Calculated properties

BEEF-vdW on rescaled rev-vdW-DF2 geometries gives Br in place of one Ir atom 4.4 Å below the Al/Ir-terminated IrAl(110) surface (remark: the same calculation in rev-vdW-DF2 missed its lab check on pure metals) an E_sub (Br from HBr(g) − ½H2(g), Ir to Ir(s)) of 6.26 eV.